Computed values

WVNb2 (space group #123) by MACE-MPA-0 (machine-learned potential) → isotropic shear modulus μ (Hill approximation) 39.62 GPa, isotropic Young's modulus in the Voigt–Reuss–Hill (VRH) scheme 111.3 GPa, c11 330.8 GPa, c12 123.9 GPa, c13 127.1 GPa, c33 341.3 GPa
ZnSrO2 (space group #166), biaxially strained by -1% in the (10-10) plane by PBEsol → harmonic mean of the directional hole effective masses 1.333 m0, strain energy 1.743 meV atom⁻¹, average in-plane normal stress (+ tensile, − compressive) -1.413 GPa
LiNbIrAl (space group P42/mmc) by PET-OMat-S (machine-learned potential) → V/N 14.9 Å³/atom
WVSiC3 (space group #156) by PET-MAD-S 1.6 (machine-learned potential) → c44 65.73 GPa, Poisson's ratio from the Hill-averaged bulk and shear moduli 0.329, polycrystalline longitudinal elastic wave velocity vl 6.866 km s⁻¹, polycrystalline shear wave velocity 3.465 km s⁻¹, Debye temperature from elastic constants 513.4 K
SrCa2In2As4 (space group P-1), P-1 order by r2SCAN (remark: doubtful) → harmonic mean of the directional hole effective masses 0.271 m0
MgAuY2 (space group #225) by PET-MAD-S 1.6 (machine-learned potential) → E_form -0.46 eV/atom
Mg3OSe2 (space group #71) by PBEsol → E_form -1.53 eV/atom
Fe2Pd3 (space group Cmcm), spins up-up-down-down by r2SCAN → density of states within about 0.4 eV of the Fermi energy 0.830 states/eV per atom, largest local spin magnetic moment μ_spin 3.220 μ_B, ΔE vs. the FM-start solution 107.4 meV per Fe atom